Calculated properties

LDA gives substitutional P on the Se site (site 3 of 4) in a sheet of PtSe4V (6.25% P doping) a net spin magnetisation per cell of 3 Bohr magnetons and a largest local magnetic moment (spin contribution) of 1.057 Bohr magnetons.

PET-OMat-S (machine-learned potential) gives CoMo2Ta6W3 (Immm) a bulk modulus B0 of 226 GPa.